Formula, Symmetry, Theory, Result
La3NiSi3, Imm2, r²SCAN, Ni–Si nearest-neighbor distance 2.27 Å; NN Si–Si separation 2.51 Å; La–Ni nearest-neighbor distance 3.03 Å; La–Si nearest-neighbor distance 3.13 Å
C6H12N2O2S, P-1, r2SCAN+rVV10, H–O nearest-neighbor distance 0.98 Å; H–N nearest-neighbor distance 1.02 Å; C–H nearest-neighbor distance 1.09 Å; C–N nearest-neighbor distance 1.34 Å; C–O nearest-neighbor distance 1.43 Å; C–S nearest-neighbor distance 1.70 Å
Li2CuF4, P4_122, r²SCAN, Li–F nearest-neighbor distance 1.89 Å; Cu–F nearest-neighbor distance 1.91 Å
Ca6GeSi2, Immm, r²SCAN, NN Si–Si separation 2.42 Å; Ca–Si nearest-neighbor distance 2.97 Å; Ca–Ge nearest-neighbor distance 3.16 Å